DFT results

At the r²SCAN level, vacancy-mediated aluminum diffusion in Rh1 Si1 (No. 62) (on Si's site, paired with a vacancy of Si, axes b < a < c) (remark: not checked against measurements) shows a solute–vacancy binding energy (positive = attractive) of 0.08 eV.